formula	space group	case	method	remark	result
F3Li3MoO3	R3	-1% isotropic strain within the (0001) plane	r2SCAN	-	calculated E_g 4.45 eV
H4Hf2SSe3	Cm	-	rVV10	doubtful	CBM effective mass 0.51 mₑ
indium(II) selenide (InSe)	C2/m	+0.75% isotropic strain within the (100) plane	rVV10	doubtful: it relaxed to a cell whose proportions differ from the given one's by over 8%	mean atomic volume 28.3 Å³/atom
Br6HfV	P-31m	-	PET-OMat-S+D3(BJ) (machine-learned potential)	-	Voigt–Reuss–Hill shear modulus 7.08 GPa; isotropic Young's modulus in the Voigt–Reuss–Hill (VRH) scheme 18.07 GPa; C11 22.24 GPa; C12 5.63 GPa; C13 4.43 GPa; C33 57.24 GPa
ordered HgS0.5Te0.5	P3m1	-	r2SCAN	-	wavenumber of the lowest-lying optical phonon at the Brillouin zone centre (negative if imaginary) 12.07 cm^-1
F6GaInMn	P312	-3% isotropic strain within the (0001) plane	HSE06	-	largest on-site spin moment 4.450 μB; total energy per atom referenced to zero strain 9.155 meV per atom; half-trace of the in-plane stress tensor (compression negative) -2.855 GPa
BaO6SSe	R3	-	optB88-vdW	-	mean atomic volume 20.6 Å³/atom
C3IN	P21/m	-	HSE06+D3	-	mean atomic volume 23.1 Å³/atom
AgNbPtRh	I-4m2	-	LDA	-	mean atomic volume 15.1 Å³/atom
anti-rutile dititanium nitride	-	-3% isotropic strain within the (110) plane	GFN1-xTB (tight binding)	without LO-TO splitting	ω_max(Γ) 416 cm^-1
CuIr2Sc4	R-3m	-	LDA	-	density of electronic states g(E) within roughly 0.2 eV on either side of the Fermi level 0.660 states/eV per atom
BiCu2Sn4	R-3m	-	r2SCAN	without LO-TO splitting	ω_max(Γ) 158 cm^-1
AlHRbSb	P3m1	-	SevenNet-0+D3(BJ) (machine-learned potential)	-	mean atomic volume 26.8 Å³/atom
CaCsP	P4/nmm	-0.5% isotropic strain within the (001) plane	HSE06	-	calculated lowest direct band-gap energy E_dir 2.647 eV
ordered Ge0.5Si0.5C	R3m	-	LDA	-	formation energy 0.06 eV atom⁻¹
Al4BaPd2Y	Amm2	-	PET-OMAD-S (machine-learned potential)	without LO-TO splitting	ω_max(Γ) 334 cm^-1